* Na$_{5}$Au$_{3}$Hf$_{4}$O$_{12}$ (Cmcm, orthorhombic): HSE06 calculated band gap 3.3 eV
* LaBiO2Te (I4mm): evGW0 calculated band gap 1.8 eV
* Y$_{2}$IrO$_{6}$ (P2$_{1}$/c, monoclinic): HSE06 calculated band gap 1.8 eV
* SbAs$_{7}$S$_{6}$ (Pm, monoclinic): r2SCAN+rVV10 calculated band gap 2.1 eV
* Gd4CuHf2O12 (P-1): r2SCAN calculated band gap 1.1 eV
* Na$_{4}$PtO$_{5}$ (I4/m, tetragonal): r2SCAN calculated band gap 0.0 eV
* SrLa$_{5}$ZnW$_{2}$O$_{13}$Cl$_{5}$ (P$\bar{1}$, triclinic): HSE06 calculated band gap 4.4 eV
* Gd$_{6}$O(CO$_{3}$)$_{6}$(OH)$_{4}$ (P3, trigonal): HSE06 calculated band gap 6.0 eV